[r²SCAN] amorphous 3:1:2 indium-gallium-zinc oxide, O atom (bonded to 1 In, 1 Ga and 1 Zn; 2.87 Å from the defect) at an O vacancy (charge +2; the missing O was bonded to 1 In and 3 Zn; nearest metals Zn at 2.2 Å, In at 2.3 Å, Zn at 2.5 Å, Zn at 2.5 Å and Zn at 3.4 Å) (remark: not checked against measurements; a learned potential made the glass; without the cell's charged background, about 0.2 eV higher per unit of positive charge; with the core hole its sign may differ): initial-state O 1s binding energy relative to the average for oxygen in the defect-free film = -0.20 eV, change in the atom's initial-state O 1s binding energy on introducing the defect = 0.23 eV
[r²SCAN] InGaZnO₄ (amorphous, low density, 5.53 g/cm³), O atom (neighbours Ga at 1.86 Å (which has 4 O), Zn at 2.01 Å (3 O), Zn at 2.04 Å (4 O), In at 2.56 Å (6 O); 2.45 Å from the defect) at an O vacancy (charge +2; the missing O was bonded to 2 Ga and 2 Zn; nearest metals Zn at 2.1 Å, Ga at 2.3 Å, Ga at 2.4 Å, Zn at 2.4 Å and Ga at 2.9 Å) (remark: not checked against measurements; a learned potential made the glass; without the cell's charged background, about 0.2 eV higher per unit of positive charge; with the core hole its sign may differ): initial-state O 1s binding energy relative to the average for oxygen in the defect-free film = 0.23 eV, change in the atom's initial-state O 1s binding energy on introducing the defect = 1.03 eV
[r²SCAN] amorphous In-Ga-Zn oxide (In:Ga:Zn = 2:1:1), O atom (bonded to 4 In; 3.45 Å from the defect) at interstitial H (charge -1; as a hydroxyl; nearest metals In at 2.8 Å, In at 2.8 Å, In at 2.9 Å, In at 3.0 Å and In at 3.1 Å) (remark: not checked against measurements; a learned potential made the glass; it may ionize in a larger cell; metals trap two of the electrons, and in HSE06 such forms are almost never as stable as charge +1; includes a lasting rearrangement of the glass; without the cell's charged background, about 0.2 eV higher per unit of positive charge; with the core hole its sign may differ): initial-state O 1s binding energy relative to the average for oxygen in the defect-free film = 0.18 eV, change in the atom's initial-state O 1s binding energy on introducing the defect = 0.03 eV
[r²SCAN] In₂O₃ (amorphous), O atom (bonded to 3 In; 3.08 Å from the defect) (the lower in shift of 2 such) at an O vacancy holding one H (charge -1; as H on metal; the missing O was bonded to 3 In; nearest metals In at 2.1 Å, In at 2.4 Å, In at 2.5 Å, In at 3.2 Å and In at 3.6 Å) (remark: not checked against measurements; a learned potential made the glass; it may ionize in a larger cell; metals trap two of the electrons, and in HSE06 such forms are almost never as stable as charge +1; includes a lasting rearrangement of the glass; without the cell's charged background, about 0.2 eV higher per unit of positive charge; with the core hole its sign may differ): initial-state O 1s binding energy relative to the average for oxygen in the defect-free film = -0.34 eV, change in the atom's initial-state O 1s binding energy on introducing the defect = -0.23 eV
[r²SCAN] amorphous In-Ga-O with In:Ga = 1:1, O atom (bonded to 1 In and 2 Ga; 2.81 Å from the defect) at an O vacancy holding one H (charge -1; as H on metal; the missing O was bonded to 2 In and 1 Ga; nearest metals In at 1.8 Å, In at 2.1 Å, Ga at 2.1 Å, In at 3.7 Å and Ga at 3.7 Å) (remark: not checked against measurements; a learned potential made the glass; metals trap two of the electrons, and in HSE06 such forms are almost never as stable as charge +1; without the cell's charged background, about 0.2 eV higher per unit of positive charge; with the core hole its sign may differ): initial-state O 1s binding energy relative to the average for oxygen in the defect-free film = 0.30 eV, change in the atom's initial-state O 1s binding energy on introducing the defect = 0.06 eV
[r²SCAN] amorphous In-Zn-O with In:Zn = 1:1, O atom (bonded to 2 In and 1 Zn; 3.24 Å from the defect) at interstitial H (charge +1; as a hydroxyl; nearest metals Zn at 2.4 Å, In at 2.5 Å, Zn at 2.6 Å, In at 2.7 Å and Zn at 2.7 Å) (remark: not checked against measurements; a learned potential made the glass; includes a lasting rearrangement of the glass; without the cell's charged background, about 0.2 eV higher per unit of positive charge; with the core hole its sign may differ): initial-state O 1s binding energy relative to the average for oxygen in the defect-free film = -0.09 eV, change in the atom's initial-state O 1s binding energy on introducing the defect = 0.01 eV
[r²SCAN] amorphous Ga2O3, O atom (bonded to 3 Ga; 2.53 Å from the defect) at an O vacancy holding one H (charge -1; as H on metal; the missing O was bonded to 3 Ga; nearest metals Ga at 1.1 Å, Ga at 1.6 Å, Ga at 2.5 Å, Ga at 3.1 Å and Ga at 3.4 Å) (remark: not checked against measurements; a learned potential made the glass; metals trap two of the electrons, and in HSE06 such forms are almost never as stable as charge +1; without the cell's charged background, about 0.2 eV higher per unit of positive charge; with the core hole its sign may differ): initial-state O 1s binding energy relative to the average for oxygen in the defect-free film = -0.63 eV, change in the atom's initial-state O 1s binding energy on introducing the defect = -0.76 eV
[r²SCAN] amorphous In-Zn-O with In:Zn = 1:3, O atom (bonded to 4 Zn; 3.13 Å from the defect) at an O vacancy holding one H (charge -1; as H on metal; the missing O was bonded to 1 In and 3 Zn; nearest metals In at 1.4 Å, Zn at 1.8 Å, Zn at 2.1 Å, Zn at 2.7 Å and Zn at 3.3 Å) (remark: not checked against measurements; a learned potential made the glass; it may ionize in a larger cell; metals trap two of the electrons, and in HSE06 such forms are almost never as stable as charge +1; without the cell's charged background, about 0.2 eV higher per unit of positive charge; with the core hole its sign may differ): initial-state O 1s binding energy relative to the average for oxygen in the defect-free film = -0.46 eV, change in the atom's initial-state O 1s binding energy on introducing the defect = 0.01 eV
[r²SCAN] amorphous 3:2:1 indium-gallium-zinc oxide, O atom (neighbours Ga at 1.80 Å (which has 4 O), In at 2.13 Å (6 O), In at 2.23 Å (5 O), Zn at 2.36 Å (4 O); 2.6 Å from the defect) at an O vacancy holding two H (charge 0; as two H on metals; the missing O was bonded to 2 In and 1 Zn; nearest metals In at 2.0 Å, Zn at 2.3 Å, In at 2.4 Å, Ga at 2.8 Å and Ga at 3.4 Å) (remark: not checked against measurements; a learned potential made the glass; with the core hole its sign may differ): initial-state O 1s binding energy relative to the average for oxygen in the defect-free film = 0.01 eV, change in the atom's initial-state O 1s binding energy on introducing the defect = 0.39 eV
[r²SCAN] amorphous 4:2:3 indium-gallium-zinc oxide, O atom (bonded to 2 In and 1 Ga; 2.88 Å from the defect) at an O vacancy holding two H (charge 0; as two H on metals; the missing O was bonded to 3 In; nearest metals In at 2.0 Å, In at 2.2 Å, In at 2.3 Å, Ga at 3.0 Å and Zn at 3.1 Å) (remark: not checked against measurements; a learned potential made the glass; with the core hole its sign may differ): initial-state O 1s binding energy relative to the average for oxygen in the defect-free film = -0.35 eV, change in the atom's initial-state O 1s binding energy on introducing the defect = 0.04 eV
[r²SCAN] amorphous 2:3:1 indium-gallium-zinc oxide, O atom (bonded to 2 In and 2 Ga; 3.30 Å from the defect) at an O vacancy (charge 0; the missing O was bonded to 1 In, 1 Ga and 1 Zn; nearest metals Ga at 1.4 Å, Zn at 2.0 Å, In at 2.0 Å, In at 3.3 Å and Zn at 3.4 Å) (remark: not checked against measurements; a learned potential made the glass; with the core hole its sign may differ): initial-state O 1s binding energy relative to the average for oxygen in the defect-free film = 0.09 eV, change in the atom's initial-state O 1s binding energy on introducing the defect = -0.12 eV
[r²SCAN] amorphous In-Ga oxide (In:Ga = 1:5), O atom (bonded to 1 In and 2 Ga; 3.76 Å from the defect) at an O vacancy holding two H (charge +2; as one H on metal and a hydroxyl; the missing O was bonded to 3 Ga; nearest metals Ga at 2.0 Å, Ga at 2.2 Å, Ga at 2.6 Å, Ga at 3.2 Å and Ga at 3.4 Å) (remark: not checked against measurements; a learned potential made the glass; without the cell's charged background, about 0.2 eV higher per unit of positive charge; with the core hole its sign may differ): initial-state O 1s binding energy relative to the average for oxygen in the defect-free film = -0.31 eV, change in the atom's initial-state O 1s binding energy on introducing the defect = -0.07 eV
[r²SCAN] amorphous 2:1:2 indium-gallium-zinc oxide, O atom (neighbours Ga at 1.85 Å (which has 4 O), Ga at 1.87 Å (4 O), Zn at 2.09 Å (3 O); 3.16 Å from the defect) at an O vacancy (charge 0; the missing O was bonded to 1 In, 1 Ga and 2 Zn; nearest metals Zn at 1.6 Å, Ga at 1.8 Å, Zn at 1.8 Å, In at 2.9 Å and Zn at 3.4 Å) (remark: not checked against measurements; a learned potential made the glass; with the core hole its sign may differ): initial-state O 1s binding energy relative to the average for oxygen in the defect-free film = 0.10 eV, change in the atom's initial-state O 1s binding energy on introducing the defect = -0.31 eV
[r²SCAN] amorphous In-Ga-O with In:Ga = 3:1, O atom (bonded to 3 In; to 4 In without the defect; 3.30 Å from the defect) at an O vacancy (charge 0; the missing O was bonded to 2 In and 1 Ga; nearest metals Ga at 1.6 Å, In at 2.2 Å, In at 2.6 Å, Ga at 3.0 Å and In at 3.6 Å) (remark: not checked against measurements; a learned potential made the glass; with the core hole its sign may differ): initial-state O 1s binding energy relative to the average for oxygen in the defect-free film = -0.21 eV, change in the atom's initial-state O 1s binding energy on introducing the defect = -0.38 eV
[r²SCAN] amorphous 1:2:1 indium-gallium-zinc oxide, O atom (bonded to 2 Ga and 1 Zn; 2.91 Å from the defect) at an O vacancy holding one H (charge -1; as H on metal; the missing O was bonded to 1 Ga and 3 Zn; nearest metals Zn at 1.7 Å, Zn at 1.8 Å, Zn at 2.3 Å, Ga at 2.8 Å and In at 3.5 Å) (remark: not checked against measurements; a learned potential made the glass; metals trap two of the electrons, and in HSE06 such forms are almost never as stable as charge +1; without the cell's charged background, about 0.2 eV higher per unit of positive charge; with the core hole its sign may differ): initial-state O 1s binding energy relative to the average for oxygen in the defect-free film = -0.11 eV, change in the atom's initial-state O 1s binding energy on introducing the defect = -0.10 eV
[r²SCAN] amorphous 1:3:6 indium-gallium-zinc oxide, O atom (bonded to 1 In and 3 Zn; to 1 In and 2 Zn without the defect; 3.38 Å from the defect) at interstitial H (charge +1; as a hydroxyl; nearest metals Zn at 2.5 Å, Zn at 2.7 Å, In at 2.7 Å, Zn at 2.7 Å and Ga at 2.8 Å) (remark: not checked against measurements; a learned potential made the glass; includes a lasting rearrangement of the glass; without the cell's charged background, about 0.2 eV higher per unit of positive charge; with the core hole its sign may differ): initial-state O 1s binding energy relative to the average for oxygen in the defect-free film = 0.24 eV, change in the atom's initial-state O 1s binding energy on introducing the defect = 0.91 eV